Simulation summary

ZnC₄H₄S₄ (space group C2, monoclinic)
functional: PET-MAD-S 1.6 (machine-learned potential)
atomic volume: 16.7 A^3/atom

BiAgCa (space group F4̄3m, cubic)
functional: DFT (PBEsol)
E_f: -0.57 eV atom⁻¹

MgTe (space group F-43m), -3.6% uniaxial strain along [001]
functional: DFT (PBEsol)
energy difference ΔE with respect to the unstrained lattice: 2.475 meV/atom
uniaxial stress (tension positive): -0.617 GPa

B5Bi2As2Sb (space group R3m), +1% biaxial strain in the (0001) plane
functional: DFT (PBEsol)
energy difference ΔE with respect to the unstrained lattice: 2.689 meV/atom
half-trace of the in-plane stress tensor (compression negative): 2.481 GPa